PBEsol on r2SCAN+rVV10 geometries predicts that a ferroelectric o-phase (Pca21) ZrO2 (001) layer between two grounded W (110) contacts (8 cation planes thick, bcc W strained to fit the film, abrupt single-domain model, polarization counted from cubic fluorite, with 1 O removed for each outermost cation at its top interface, at the top electrode) (remark: the same calculation in r2SCAN+rVV10 missed its lab check; includes any change in the interface's bonding) has a change in the electron barrier on polarization switching (pointing away from the electrode minus toward it) of 0.66 eV.
RPBE on r2SCAN+rVV10 geometries predicts that a CoAl(110)/FE-ZrO2(001) (Pca2_1)/CoAl(110) junction at zero bias (short circuit) (thickness 8 cation planes, CsCl-structured CoAl strained in plane to the ferroelectric, atomically sharp interfaces, monodomain, polarization with respect to the cubic fluorite phase) (remark: the same calculation in r2SCAN+rVV10 missed its lab check; the electrode is strained by up to 6.5%; sensitive to spin; includes any change in the interface's bonding) has a change in the electron barrier on polarization switching (pointing away from the electrode minus toward it) of -1.06 eV.